First-principles data

We ran MS0 on Rb₂MnI₆ (Fm3̄m) and found that its maximum spin magnetic moment on a single atom is 3.319 Bohr magnetons.